DFT results

Formula; Case; Method; Remark; Result
amorphous InZnO_x (In/Zn = 1/3); "Zn atom (bonded to 4 O; 3.27 Å from the defect) at an O vacancy holding one H (charge -1; as H on metal; the missing O was bonded to 1 In and 3 Zn; nearest metals In at 1.4 Å, Zn at 1.8 Å, Zn at 2.1 Å, Zn at 2.7 Å and Zn at 3.3 Å)"; r2SCAN; "such values missed their lab check; a learned potential made the glass; it may ionize in a larger cell; metals trap two of the electrons, and in HSE06 such forms are almost never as stable as charge +1"; "quadrupole coupling C_Q of ⁶⁷Zn 19.7 MHz; field-gradient asymmetry η 0.71"
electron-induced dipolar dissociation of gaseous CoCl₂ into Cl⁻ and CoCl⁺; -; CCSD(T)//ωB97X-D3(BJ); not checked against measurements; thermochemical threshold energy at 0 K 9.45 eV
Ti substituting for Ni at the Σ9 (221)[11̄0] symmetric tilt grain boundary in CsCl-type NiAl; solute concentration at the boundary of 1 atom/0.74 nm²; r2SCAN; "not checked against measurements; the cut leaves faces that lie above the crystal's plain ones"; "Rice-Wang change in the work of separation per solute atom (negative if embrittling) (solute at its most stable site on either fracture surface) -0.90 eV; change in the work of separation per area (solute at its most stable site on either fracture surface) -0.20 J/m²; free-surface segregation energy from a substitutional site in bulk NiAl (negative if bound) (solute at its most stable site on either fracture surface) -2.14 eV"
dissociative electron attachment to gas-phase ZrO producing Zr⁻ and O; -; ωB97M-V//ωB97X-D3(BJ); "not checked against measurements; a ground state's spin is unsure; spin-contaminated; an atom's spin-orbit lowering may be too small"; thermochemical threshold energy at 0 K 7.31 eV